Computed values

[DFT-r2SCAN] amorphous Ga-Zn mixed oxide with a molar Ga-to-Zn ratio of 2:1, O atom (bonded to 2 Ga and 1 Zn; 2.53 Å from the defect) at interstitial H (charge +1; as a hydroxyl; nearest metals Ga at 2.3 Å, Ga at 2.4 Å, Ga at 2.6 Å, Zn at 2.6 Å and Zn at 3.0 Å) (remark: such values missed their lab check; a learned potential made the glass): C_Q(¹⁷O) = 4.25 MHz, asymmetry parameter η of the electric field gradient tensor = 0.75
[HSE06 on r2SCAN geometries] amorphous oxide with a metal composition of In:Ga:Zn = 4:1:1, O atom (bonded to 4 In; 3.97 Å from the defect) at interstitial H (charge +1; as a hydroxyl; nearest metals Ga at 2.6 Å, In at 2.6 Å, In at 2.8 Å, In at 3.0 Å and In at 3.3 Å) (remark: such values missed their lab check; a learned potential made the glass; the structure isn't a minimum in HSE06; includes a lasting rearrangement of the glass): C_Q(¹⁷O) = 2.47 MHz
[HSE06 on r2SCAN geometries] amorphous Ga-Zn mixed oxide with a molar Ga-to-Zn ratio of 5:1, O atom (bonded to 3 Ga; 3.04 Å from the defect) at interstitial H (charge -1; as H on metal; nearest metals Ga at 1.5 Å, Ga at 2.7 Å, Ga at 2.8 Å, Ga at 3.2 Å and Zn at 3.4 Å) (remark: such values missed their lab check; a learned potential made the glass; usually not the lowest form at this charge): C_Q(¹⁷O) = 5.77 MHz
[DD-PBE0 on HSE06 geometries] monoclinic zirconium dioxide (P21/c, no. 14), Sr-Si pair (Sr_Zr–Si_Zr), charge -1, spin 1/2, about C1 symmetry, nucleus: Zr with 7 O at 2.03 to 2.24 Å, 2.21 Å from the atom with the most spin (remark: this charge is never the stable one; the isotropic part lacks core polarization): ⁹¹Zr anisotropic hyperfine coupling constant b (A∥ = a + 2b) = 0.44 MHz
[rev-vdW-DF2] the reaction Zr(CH3)2(Cp)* → Zr(CH3)(Cp)* + CH3* on Si-terminated ZrSi2(021) (axes c < a < b) (remark: this method missed its lab check): forward barrier E_a,fwd, referenced to the adsorbed reactant = 0.13 eV
[B3LYP-D4/C-PCM] first transition state in the aqueous cleavage of the Zr-O bond of ZrF3-OSi(OH)3 (a cluster model of a silicate of Zr) by F⁻, 3 further explicit waters, etchant at 1 mol/L, a path on which the metal first binds the new group; at this point: Zr-F forms: Zr–O distance to the leaving group = 2.013 Å, imaginary frequency magnitude = 108 cm-1, forming Zr–F bond distance = 2.854 Å, ∠(incoming group···central atom–leaving group) = 76 °
[DFT-r2SCAN] V_O + 2 F near the amorphous HfO2/amorphous SiO2 interface, model 2, distance from interface 1 into the amorphous HfO2: 1.0 Å (remark: one site in one model; not checked against measurements): energy required to remove 2 F as free atoms, with the charge staying at 0 = 12.89 eV, E_b relative to 2 free F atoms (positive if bound), E_F at the CBM of a-HfO2 = 12.89 eV
[HSE06-D3(BJ)//r2SCAN+rVV10] Si0.5Ge0.5(100)-(2×1), with one H on each dimer atom, reaction Si-H* + MgCp2 → Si-Mg(C5H5)* + CpH (ligand exchange on a hydrogen-ended surface), 1.22 nm² cell (remark: not checked against measurements; one random arrangement of the alloy): barrier height referenced to the adsorbed state = 1.23 eV, TS energy vs. separated reactants = 0.62 eV, E_b,rev referenced to the adsorbed products = 0.62 eV, ΔE‡_overall, largest rise from any state to a subsequent one, desorption step included = 1.23 eV
[HSE06 on r2SCAN geometries] amorphous oxide with a metal composition of In:Ga:Zn = 2:3:1, In atom (neighbours O at 2.10, 2.13, 2.16, 2.21, 2.23 and 2.36 Å; nearest metal Ga at 3.03 Å; 4.51 Å from the defect) at an O vacancy with one H 3.0 Å away (charge 0; as H on metal; the missing O was bonded to 2 Ga and 1 Zn; the metals nearest to the vacant site are Zn at 2.1 Å, In at 2.1 Å, In at 2.5 Å, Ga at 3.2 Å and Ga at 3.6 Å) (remark: a learned potential made the glass; this form is never the stable one in HSE06): l = 0 component of the spin population in the atom's PAW augmentation sphere = 0.003 electrons, p contribution to the atom's net spin in its projector augmented-wave (PAW) sphere = 0.001 electrons, d component of the site-projected spin magnetisation (PAW sphere) = 0.000 electrons
[HSE06 band edges on the r2SCAN+rVV10 line-up] (001)-oriented ferroelectric KNbO3 film (P4mm) sandwiched between short-circuited nickel-terminated NiAl(001) electrodes, 16 cation planes thick, ending in NbO2 below and KO above, CsCl-type NiAl strained to fit the film, abrupt single-domain model, polarized toward the top interface, reached by spontaneous reversal from the opposite polarity (remark: this method missed its lab check; sensitive to the k-mesh; carriers spilled into the film in r2SCAN+rVV10, so barriers and fields reflect a pinned band edge, not the interface): n-type Schottky barrier with polarisation pointing away from the interface = 0.24 eV, n-type Schottky barrier with polarisation pointing towards the interface = 0.08 eV, hole injection barrier at the electrode from which the polarization points away = 2.67 eV, hole injection barrier at the electrode to which the polarization points = 2.83 eV
[DFT-PBEsol] Y-substituted polar orthorhombic ZrO2 with Y on 12.5% of cation sites and 3.12% of the O sites vacant to compensate it, coherent with the (111) plane of the polar phase at 0% biaxial strain, in its own most stable orientation, one SQS supercell (Zr28Y4O62) (remark: not checked against measurements): minimum pseudocubic lattice parameter = 5.095 Å, pseudocubic lattice parameter b_pc, with a_pc ≤ b_pc ≤ c_pc = 5.147 Å, largest of the three pseudocubic cell lengths = 5.265 Å
[r2SCAN+rVV10//rev-vdW-DF2] the reaction Cu(hfac)(cod)* → Cu(CF3C(O)CC(CF3)O)(cod)* + H* on Al-terminated θ-CuAl2(001) precovered with 3.8 CH3 per nm², 1.83 nm² cell, cod: 1,5-cyclooctadiene, hfac: hexafluoroacetylacetonate (remark: the same calculation in rev-vdW-DF2 missed its lab check on clean surfaces' barriers; the surface itself rearranges; the search may have missed a lower arrangement of the layer; the clean surface was searched harder than the layer; the clean surface's value is doubtful; it binds differently on the clean surface): change in apparent activation energy relative to the clean surface, both measured from the gas phase = 0.07 eV